Computed values

When the reaction MoCp2Cl2* → Mo(cyclo[CCHCHCHCH])CpCl2* + H* on Mo(110) precovered with 6.8 Cl per nm² (in-plane cell area 1.75 nm²) is calculated with harmonic transition-state theory on r2SCAN+rVV10//rev-vdW-DF2 (remark: the same calculation in rev-vdW-DF2 missed its lab check on clean surfaces' barriers; an adsorbed state may be short-lived; may be too fast, as any rise to the separated fragments isn't counted), the log10(k_f/s⁻¹) at 200 °C is 5.5, the log10(k_f/s⁻¹) at 300 °C is 6.7 and the log10(k_f/s⁻¹) at 400 °C is 7.5.